First-principles data

hybrid DFT (HSE06) gives FeK8Sb7S16 (space group C2, monoclinic) a calculated band gap of 1.85 eV.
r²SCAN+rVV10 predicts that BeAlO2(OH) (space group R3m) has a shear modulus of 90 GPa and a Young's modulus of 233 GPa.
r²SCAN+rVV10 predicts that Mg3Sr3Te2O12 (space group Ia-3d, cubic) has a shear modulus of 62 GPa and a Young's modulus of 158 GPa.
DFT (r2SCAN) gives AlOsTaGe (space group P4/nmm, tetragonal) a density of 13.04 g/cm³, an energy above competing phases of 142 meV/atom, a cohesive energy of 6.23 eV/atom and a states at Fermi level of 0.37 per eV per atom.
DFT (r2SCAN) gives Zr3As3Te (space group I-43m) a shear modulus of 51 GPa and a Young's modulus of 127 GPa.
r²SCAN+rVV10 predicts that VNbO5 (space group P21/m, monoclinic) has a volume of 11.9 Å³/atom.
r²SCAN+rVV10 gives AlCuI4 (space group P-43n, cubic) a density of 3.62 g/cm³, an energy above competing phases of 45 meV/atom and a cohesive energy of 2.81 eV/atom.
DFT (r2SCAN) predicts that a neutral vacant oxygen site in VBeLiO4 (space group I-4, tetragonal) has a change of the net moment by a vacancy of 0.00 μB.
hybrid DFT (HSE06) predicts that GaZnLiSi3S3 (space group P2/m, monoclinic) has a calculated least direct gap of 1.13 eV.
hybrid DFT (HSE06) gives ordered HgSe0.25S0.75 (space group Pmn21, orthorhombic) a calculated least direct gap of 0.30 eV and a calculated band gap with spin-orbit coupling of 0.28 eV.
RPBE gives a (111)-oriented surface of half-Heusler IrHfAs an adsorption energy of H by RPBE of -0.51 eV, an adsorption energy of NH2 by RPBE of -0.98 eV and an adsorption energy of H less that of NH2 by RPBE of 0.47 eV.
DFT (r2SCAN) gives Ga4Ca (space group I4/mmm, tetragonal) an energy of formation of -0.42 eV/atom.
DFT (r2SCAN) predicts that AlPtSm (space group Pnma, orthorhombic) has an energy of formation of -1.20 eV/atom.
DFT (r2SCAN) gives a (211)-oriented surface of Mg4SrLi4 (space group I4/mmm, tetragonal) a work function of 3.02 eV.
r²SCAN+rVV10 predicts that La3AsTe3 (space group I4132) has a shear modulus of 22 GPa and a Young's modulus of 55 GPa.
DFT (r2SCAN) gives Sr2Pd5Pt2CuSi8 (space group C2) a volume of 17.8 Å³/atom.
r²SCAN+rVV10 predicts that a (211)-oriented surface of Re6La4O19 (space group I23, cubic) has a surface energy of 1.78 J/m2.
r²SCAN+rVV10 predicts that CsIn2Al2Sb3Te2 (space group P-4m2) has a density of 5.02 g/cm³, an energy above competing phases of 38 meV/atom and a cohesive energy of 3.19 eV/atom.
hybrid DFT (HSE06) gives Sr2Am2O5 (space group Cmcm) a calculated band gap of 2.34 eV.
DFT (r2SCAN) gives a (100)-oriented surface of Cu4MgY (space group F-43m, cubic) a surface energy of 1.46 J/m2.
DFT (r2SCAN) gives the (0001) surface of Hf5Tl2B8 (space group P-6m2) a surface energy of 0.38 J/m2.
r²SCAN+rVV10 predicts that the (110) surface of Ba2PdH4 (space group P1) (remark: may be polar) has a surface energy of 0.74 J/m2.
r²SCAN+rVV10 predicts that NaLiSn2N2 (space group Cm) has a density of 4.99 g/cm³, an energy above competing phases of 35 meV/atom and a cohesive energy of 3.46 eV/atom.
hybrid DFT (HSE06) gives Cu12K3RbSe8 (space group Pm, monoclinic) a calculated band gap of 1.03 eV.
DD-r²SCANH with spin-orbit coupling predicts that ordered Mg0.25Cd0.75Se (space group P-43m, cubic) has an excess of the least direct gap over the band gap by DD-r2SCANH of 0.00 eV.
hybrid DFT (HSE06) gives Be4B6O13 (space group I-43m, cubic) an energy of formation of -2.60 eV/atom.
DFT (r2SCAN) gives Cu7Ge2 (space group Im-3m, cubic) a net moment of 0.00 μB/atom.
r²SCAN+U gives Mo2K3O8 (space group C2/m, monoclinic) (remark: the magnetic order is undecided) a largest atomic moment of 0.43 μB, a magnetisation of 0.05 T and a lead of parallel spins over the best other order of 0.0 meV per magnetic atom.
r²SCAN+rVV10 predicts that frankdicksonite (BaF2) has a net moment of 0.00 μB/atom.
r²SCAN+rVV10 predicts that Mg2La3Si3 (space group P63/mcm, hexagonal) has a density of 4.38 g/cm³, an energy above competing phases of 167 meV/atom, a cohesive energy of 4.36 eV/atom and a states at Fermi level of 0.38 per eV per atom.
hybrid DFT (HSE06) predicts that Rb2O2 (space group Immm, orthorhombic) has a calculated least direct gap of 3.32 eV and a density of 3.75 g/cm³. Experimentally, Rb2O2 (Immm) has a density of 3.65 g/cm³ (273 K).
DFT (r2SCAN) predicts that ordered Zr0.5Ti0.5C (space group R-3m, rhombohedral) has a bulk modulus of 241 GPa.